Simulation summary

Task: estimate the HSE06 result for intermetallic AuCuIn(100) surface (I4mm) (8.5 Å thick) (remark: doubtful).
Answer: average DOS within approximately ±0.2 eV of the Fermi level 0.284 states/eV per atom

Q: What does HSE06 give for intermetallic YPt2In(010) surface (P2_1/m) (6.5 Å thick) (remark: doubtful)?
A: The average DOS within approximately ±0.2 eV of the Fermi level is 0.375 states/eV per atom.

Q: What does BEEF-vdW give for the (110) surface of Ta2AuAl (P4/mmm) (8.1 Å film)?
A: The average DOS within approximately ±0.2 eV of the Fermi level is 0.594 states/eV per atom.

Q: What does WC give for the (010) surface of ZrRhAs (Pnma) (5.9 Å film)?
A: The average DOS within approximately ±0.2 eV of the Fermi level is 0.630 states/eV per atom.